* non-crystalline In–Ga–Zn oxide with [In]:[Ga]:[Zn] = 2:1:1, O atom (bonded to 2 In and 2 Ga; 3.89 Å from the defect) at interstitial H (charge +1; as a hydroxyl; nearest metals In at 2.6 Å, Ga at 2.6 Å, In at 2.7 Å, Ga at 2.8 Å and In at 2.8 Å): DFT (r2SCAN) (remark: not checked against measurements; a learned potential made the glass; without the cell's charged background, about 0.2 eV higher per unit of positive charge; with the core hole its sign may differ) initial-state O 1s binding-energy shift (relative to its element's mean in the defect-free film) 0.40 eV, initial-state O 1s binding-energy shift (relative to the same atom without the defect) 0.12 eV
* Mn:ZrO₂ in the antipolar Pbca phase, 9.38 cation% Mn, with compensating V_O on 4.69% of O sites, fully relaxed, single Zr₂₉Mn₃O₆₁ SQS: DFT (PBEsol) (remark: not checked against measurements) shortest edge of the pseudocubic cell 5.049 Å, middle edge of the pseudocubic cell 5.115 Å, longest edge of the pseudocubic cell 5.182 Å
* clean GaN(0001)-2×2 with Ga adatoms, band of the bend of OH bonded to Ga (one mode per cell) at the reacting site after the step H2O(g) → OH* + H* (at an adatom and the nearest rest atom (bare Ga and bare Ga)), 1.0 nm² cell: rev-vdW-DF2 (remark: not checked against measurements; the product may have lower forms) infrared intensity (per cell, field normal to the surface) 24 km/mol
* amorphous SiOCN containing 11 atomic percent hydrogen (modeled as Si₄₀O₄₀N₁₈C₁₀H₁₄), reaction Si-N + H2 → Si-H + H-N of one molecule with one Si-N bond, for one 1.75 Å bond chosen to give a low-energy product, with 2 O plus 2 N around the Si under attack and 3 Si around the leaving N, at 125° and 126° to the bond: rev-vdW-DF2 on r2SCAN+rVV10 geometries (remark: not checked against measurements; the glass is a bond-switching model) energy of the molecule beside the bond before it reacts (relative to the free gas and the empty glass) -0.16 eV